Computed values

According to r²SCAN, monoclinic Rh₃InTe₅ (P2/m) has a density of states at the Fermi energy of 0.39 per eV per atom. According to r²SCAN, orthorhombic In₃Co₂Ba (Cmcm) has a density of states at the Fermi energy of 0.57 per eV per atom.